formula; system; method; remark; result
α-quartz SiO₂(101̄0) (7.6 vicinal silanols nm⁻²); loss peak (mostly the O-H stretch of hydrogen-bonded OH bonded to Si) in the infrared difference spectrum (after less before, reacting groups only, field normal to the surface, 20 cm-1 line width) of the step O-H* + HfCl4 → O-HfCl3* + HCl, cell area 1.3 nm²; r²SCAN+rVV10; "such values missed their lab check in r2SCAN+rVV10; the product may have lower forms"; harm. freq. 3406 cm⁻¹
hydroxylated monoclinic HfO2(-111), with 2.3 terminal OH and 2.3 bridging OH per nm²; "band of the twist of CH2 bonded to C and Ga (mixed with the rock of CH3 bonded to C; the lower in wavenumber of 2 such; one mode per cell) at the reacting site after the step O-H* + GaEt3 → O-GaEt2* + C2H6, 1.3 nm² cell"; DFT-PBEsol; "not checked against measurements; the product may have lower forms"; infrared intensity I_⊥ (per cell, field perpendicular to the surface plane) 0.3 km/mol